{"formula": "orthorhombic ordered AlSe0.5S0.5 (1 0 0)", "sg": "#31", "case": "11.2-Å-thick slab", "xc": "LDA", "E_vac − E_CBM [eV]": 4.30}
{"formula": "monoclinic ordered Sn0.25Si0.25Ge0.5", "sg": "#12", "xc": "PET-MAD-S 1.6 (machine-learned potential)", "volume per atom [A^3/atom]": 24.9}
{"formula": "NiCu2", "sg": "I4/mmm", "case": "(001) surface, 5.3 Å film", "xc": "PW91", "work function [eV]": 4.48}
{"formula": "Li2HfF6", "sg": "P-31m", "case": "(10-10) surface, 12.9 Å film", "xc": "r2SCAN", "remark": "doubtful: it includes the strain energy of another functional's geometry", "surface energy σ [J m-2]": 0.37}
{"formula": "zinc-blende AlP", "sg": "F-43m", "case": "As substituting for P, 1 in 16", "xc": "r2SCAN", "calculated maximum gap around the Fermi energy [eV]": 1.877, "calculated energy gap between occupied and unoccupied states [eV]": 1.877, "expt.": "undoped AlP (zincblende, F-43m): band gap = 2.45 eV (298 K, indirect)"}
{"formula": "tetragonal N8Si5Zr", "sg": "#82", "case": "v(Si)^{0} (site 1 of 2), 28-site supercell", "xc": "HSE06@PBE", "calculated energy gap between occupied and unoccupied states [eV]": 1.431}
{"formula": "trigonal HfN3Ti2", "sg": "#164", "xc": "PBEsol", "lattice constant a [Å]": 3.060, "length of lattice vector c [Å]": 7.424}
{"formula": "orthorhombic NbSi4Ti", "sg": "#51", "xc": "RPBE", "remark": "doubtful: the average over energy may be far from the value at the Fermi level itself, and can even change the other way", "electronic density of states near the Fermi level (within about 0.4 eV) [states/eV per atom]": 0.351}